Calculated properties

elementary step CHC* + * → C2* + H* on Ni<sub>2</sub>Al<sub>3</sub>(10-11) with Al termination by harmonic transition-state theory on r2SCAN+rVV10//rev-vdW-DF2 (remark: the same calculation in rev-vdW-DF2 missed its lab check on barriers) -> log10 of the forward rate constant in s⁻¹ (200 °C) 3.2, log10 of the forward rate constant in s⁻¹ (300 °C) 4.9, log10 of the forward rate constant in s⁻¹ (400 °C) 6.2, log10 of the backward rate constant in s⁻¹ (300 °C, per site at unit coverages) 7.3